| crystal | symmetry | system | method | remark | result |
|---|---|---|---|---|---|
| LiGe | I41/a | (110) surface, 3.5 Å film | DFT (PBEsol) | doubtful: it includes the strain energy of another functional's geometry | surface formation energy 0.7 J m-2 |
| HfZrN2 | P-6m2 | - | DFT (PBEsol) | without LO-TO splitting | ω_max(Γ) 656 cm-1 |